stannite Cu2HgSiTe4, Sm_Hg defect by r2SCAN+rVV10 with HSE06 band edges (remark: 4f levels left out) => E(0/1+) - E_VBM 0.84 eV, E_CBM - E(0/1+) 0.01 eV
SnS1−xTex (x = 0.9) (Pnma), random solid solution by r2SCAN+rVV10 => heat of mixing 8.9 meV/atom, interaction parameter Ω 0.198 eV per shared site, density 6.22 g/cm3, deviation from Vegard's law, (V − V_Vegard)/V_Vegard 0.7 %